Computed values

r²SCAN on HSE06 geometries gives N on O's site next to a vacancy of Y in cubic Y2O3 [Ia-3] (charge -1, spin 1/2, on the Y site with 6 O at a mean 2.28 Å, about C1 symmetry, nucleus: Y with 5 O at 2.21 to 2.34 Å and 1 N at 2.55 Å, 2.55 Å from the atom with the most spin) (remark: this charge is never the stable one) a site spin magnetisation (Voronoi-cell integration) of 0.000 electrons.

DFT-r2SCAN gives Pt diffusion along the (10-12)[1-210] symmetric tilt grain boundary in hcp Ru (remark: this method missed its lab check) an energy barrier for migration along [1-210] of the pair formed by Pt on a Ru site and a Ru vacancy of 2.62 eV and an energy barrier for migration along [10-1-1] of the pair formed by Pt on a Ru site and a Ru vacancy of 2.91 eV.

r²SCAN+rVV10 on rescaled r²SCAN geometries gives interstitial P in NbSi2 [P6222] (under 1 bar of P2, if no compound forms) (remark: not checked against measurements) a log10 of the equilibrium concentration of dissolved P in atoms per host atom at 100 °C of -31.1, a log10 of the equilibrium concentration of dissolved P in atoms per host atom at 400 °C of -19.6 and a log10 of the equilibrium concentration of dissolved P in atoms per host atom at 800 °C of -14.2.

DD-r²SCAN predicts that Ca on Ga's site next to Si on Ga's site in wurtzite GaN [P63mc] (net spin 1 μB at charge +1 and 0 μB at charge 0) has a (+/0) level relative to the valence band maximum of 0.51 eV and a (+/0) level's depth below the conduction band minimum of 3.18 eV.

harmonic transition-state theory on r²SCAN+rVV10//rev-vdW-DF2 gives the decomposition of surface-bound Si2H6 to surface-bound SiH3SiH2 and H on Si-terminated PtSi(011) (b < a < c) bearing an Cl precoverage of 6.3 per nm² (A = 1.58 nm²) (remark: the same calculation in rev-vdW-DF2 missed its lab check on clean surfaces' barriers; the surface itself rearranges) a log10 of the reverse rate constant in s⁻¹ at 300 °C, per site at unit coverages of 9.0.

PBEsol on HSE06 geometries predicts that S on O's site next to interstitial O in alpha-quartz SiO2 [P3221] (charge -1, spin 1/2, about C1 symmetry, nucleus: O with 2 Si at 1.61 to 1.62 Å, 2.8 Å from the atom with the most spin) (remark: this charge is never the stable one) has a ¹⁷O Fermi contact term of -5.70 MHz, an anisotropic ¹⁷O hyperfine coupling constant b (A∥ = a + 2b) of -2.79 MHz, a quadrupolar coupling constant χ of oxygen-17 of -5.71 MHz and a site spin magnetisation (Voronoi-cell integration) of 0.021 electrons.

HSE06 on r²SCAN geometries predicts that a Zn atom (bonded to 5 O at 1.97 to 2.10 Å) in a-In–Ga–Zn–O with cation ratio In:Ga:Zn = 1:4:1 (melt-quench model no. 7, without defects) (remark: such values missed their lab check; a learned potential made the glass) has a zinc-67 quadrupolar coupling C_Q of 10.6 MHz.

binary-encounter-Bethe (BEB) theory on G0W0 levels//ωB97X-D3(BJ) gives gaseous Si(CH2tBu)(OMe)3 (name: trimethoxy(neopentyl)silane) (remark: not checked against measurements) a total electron-impact ionization cross section at 100 eV of 31.2 Å², a total electron-impact ionization cross section at 200 eV of 25.1 Å², a total electron-impact ionization cross section at 500 eV of 14.8 Å² and a total electron-impact ionization cross section at 1000 eV of 9.01 Å².

PBEsol on r²SCAN geometries gives Pd diffusion by exchange with a vacancy in TiSi2 [Cmcm] (Ti-site substitution plus Ti vacancy, a < c < b cell convention) (remark: not checked against measurements; activation energies built on it missed their lab check) a migration barrier Em (∥ [001]) of 4.00 eV, an in-plane (010) migration barrier, upper bound of 4.93 eV, an upper bound on the 3D migration barrier of 6.39 eV and an energy of the highest solute–vacancy exchange transition state above the lowest-energy solute–vacancy pair of 4.00 eV.

DFT-r2SCAN gives a Ga atom (neighbours O at 1.80, 1.85 and 1.86 Å; H at 1.58 Å; nearest metal Zn at 2.98 Å; 1.58 Å from the defect) at an O vacancy with one H 2.4 Å away (charge -1; as H on metal; the missing O was bonded to 3 Ga; the metals nearest to the vacant site are Ga at 1.4 Å, Zn at 2.0 Å, Ga at 2.3 Å, Zn at 3.0 Å and Ga at 3.2 Å) in amorphous In-Ga-Zn oxide (In:Ga:Zn = 1:2:1) (remark: not checked against measurements; a learned potential made the glass; metals trap two of the electrons, and in HSE06 such forms are almost never as stable as charge +1; without the cell's charged background, about 0.2 eV higher per unit of positive charge; with the core hole its sign may differ) an initial-state contribution to the Ga 1s binding energy shift from the average over Ga atoms in the defect-free film of -0.01 eV and an initial-state Ga 1s core-level shift (CLS) from the same atom's binding energy in the pristine structure of -0.08 eV.

rev-vdW-DF2 predicts that H2O* → OH* + H* on EtCp-precovered Rh(111) (1.9 EtCp/nm²) (A = 1.57 nm²) (remark: this method missed its lab check on clean surfaces' barriers; it binds differently on the clean surface; the clean surface's cell may differ in width) has a ΔEa,app (covered − clean), with gas-phase reference states of -0.11 eV.

RPBE//rev-vdW-DF2 predicts that layer of Si adatoms on the (100) surface of Ir (A = 1.19 nm²) (remark: lies above a mixture of thinner and denser layers in rev-vdW-DF2) has an average formation energy per adsorbate at a coverage of 8.4 nm⁻², relative to gas-phase SiH4 and H2 of -1.54 eV.

HSE06-D3(BJ)//r²SCAN+rVV10 gives the etch step HCl(g) → Cl (on 2 Ga) + H (on 1 O) (HCl splitting its H-Cl bond, starting over Ga and O) on clean (010) face of beta-Ga2O3 (in-plane cell area of 1.37 nm²) (remark: not checked against measurements; the surface is metastable, as it has a lower form) a ΔE (separated reactants → product) of -2.44 eV and an E_product,min − E_reactants for the same dissociation, product bonding not necessarily as written of -2.76 eV.

RPBE gives Cl diffusion along the coherent interface of Ir(111) with Ru(0001) (near-coincidence match 1:1, rotated through 0°, Ru layer strained in plane by 0.5% and 0.5%) (remark: the same calculation in r2SCAN missed its lab check; an idealized interface) an energy barrier for migration along [-101] of the pair formed by Cl on an Ir site and an Ir vacancy of 2.93 eV and an energy barrier for migration along [1-21] of the pair formed by Cl on an Ir site and an Ir vacancy of 2.93 eV.

DFT-PBEsol gives diffusion of the O interstitial or interstitialcy along the Σ3 (112)[1-10] symmetric tilt grain boundary in rock-salt TiN (remark: not checked against measurements) a ΔEm ([1-10]) of 2.10 eV, a ΔEm ([11-1]) of 4.44 eV, a lowest-direction migration energy relative to bulk of 1.26 eV and a migration barrier in the easiest direction minus the bulk's, plus the segregation energy of -4.16 eV.

DFT-HSE06 predicts that the Ti_Al–Ge_Al center in AlN (charge -1, spin 1/2, about Cs symmetry, nucleus: Ti with 4 N at 1.88 to 2.20 Å and 1 Ge at 2.62 Å, part of the defect and with the most spin) (remark: transition-metal guests' couplings missed their lab check; the orbital term is left out, and may be large) has a dipolar hyperfine constant T for ⁴⁷Ti (A∥ = a_iso + 2T) of 14.2 MHz.

RPBE ΔSCF on r²SCAN+rVV10 geometries gives a C atom (in C2H6N; bonded to 3 H and N; one of 2 alike) of the adsorbed product of the step Ti(NMe2)4 → Ti(NMe2)3* + NMe2* on clean Ni(111) (adsorbate coverage of 1.20 per nm²) (remark: not checked against measurements; the product may have lower forms) a core-level C 1s binding-energy shift (relative to C bonded to 3 H and N in gaseous Ti(NMe2)4, a mean over 8 such atoms, after adding the adsorbate-free surface's work function) of -0.83 eV.

DFT-HSE06 gives the Zn_Si substitutional defect near the amorphous SiO2–amorphous InGaZnO4 interface, model 2 (1.6 Å from interface 2 in a-SiO2, coordinated by 4 O) (remark: one site in one model; includes a wider rearrangement of the stack; not converged with the cell's size; this method missed its lab check) an effective correlation energy U (negative for negative-U behavior), charge state -1 of -0.76 eV.

RPBE predicts that C substituting for Si at the coincidence interface of Si-terminated CoSi2(111) with N-terminated wurtzite AlN(000-1) (one solute atom per 1.10 nm², matched at 9:13 surface cells, rotated by 13.9°, AlN strained by 0.7% and 0.7%) (remark: the same calculation in r2SCAN missed its lab check; an idealized interface, with no sites tried inside the AlN; may depend strongly on the coverage; the conductor would break within itself first) has a solute-induced change in the work of separation per solute atom in the Rice-Wang model, solute on the CoSi2 side after fracture (negative = embrittling) of 0.21 eV.

r²SCAN + one-dimensional multiphonon theory with HSE06 coupling gives a Rh_In center in InP (overall spin moment 2 μB when the defect charge is 0, 3 μB when it is -1) (remark: the spin is unsure; such values missed their lab check badly, and real capture can be far faster) a direct multiphonon-emission cross section for conduction-band electron capture at 300 K, q = 0 of 1e-17 cm².

DFT-r2SCAN predicts that fcc Cu Σ3(111)[1-10] symmetrical tilt grain boundary with Ir solute (substituting for Cu on the boundary plane, one solute atom per 0.66 nm²) (remark: this method missed its lab check) has a solute segregation energy, referenced to a substitutional site in bulk Cu (negative values favour segregation) of 0.04 eV.

r²SCAN+rVV10//rev-vdW-DF2 gives SiH2Cl2 adsorbed on Si-terminated Mo3Si(110) precovered with 7.4 Br per nm² (1.35 nm² cell) (remark: the same calculation in rev-vdW-DF2 missed its lab check on clean surfaces) an adsorption energy ΔE_ads (exothermic negative) of -0.34 eV.

DFT-r2SCAN gives a substrate-free layer, 3.1 nm thick, parallel to the (110) plane of PtAl [P213] (54 atomic layers, Al termination on both faces, as-cut d12 = 0.65 Å to the mixed Al/Pt subsurface layer) (remark: not checked against measurements) a formation energy per atom relative to the parent bulk crystal at 0 K of 0.112 eV per atom and an effective surface energy γ_eff at 0 K (excess energy per nominal area) of 1.92 J/m².

RPBE//r²SCAN+rVV10 gives the reaction Zn* + F* + SiBr4(g) → ZnBr* + SiFBr3(g) at the added Zn atom (originally bonded to 5 F) on ZnF2(110) with one added ZnF2 unit (1.65 nm² cell) (remark: not checked against measurements) an energy change on ligand uptake of -0.93 eV.